Calculations on Ca2BN2F (space group Pnma) with r²SCAN yield a shear modulus G of 31 GPa and a Young's modulus E of 84 GPa.

With r²SCAN, we obtain for Mo6ZnSi (space group Pm-3) a shear modulus G of 133 GPa and a Young's modulus E of 339 GPa.

With r²SCAN, we obtain for LaPS3 (space group Pna21) a shear modulus G of 24 GPa and a Young's modulus E of 62 GPa.

Calculations on ordered Sb2Se2.25S0.75 (space group P-1) with r2SCAN+rVV10 yield a shear modulus G of 14 GPa and a Young's modulus E of 35 GPa.

Calculations on NiCuAl (space group Cmcm) with r²SCAN yield a shear modulus G of 64 GPa and a Young's modulus E of 170 GPa.

Calculations on Na2MgSiO4 (space group Pc) with r²SCAN yield a shear modulus G of 38 GPa and a Young's modulus E of 98 GPa.

Calculations on SrCo2Ge2 (space group I4/mmm) with r²SCAN yield a shear modulus G of 53 GPa and a Young's modulus E of 127 GPa.

Calculations on ThGeTe (space group I4/mmm) with r²SCAN yield a shear modulus G of 46 GPa and a Young's modulus E of 115 GPa.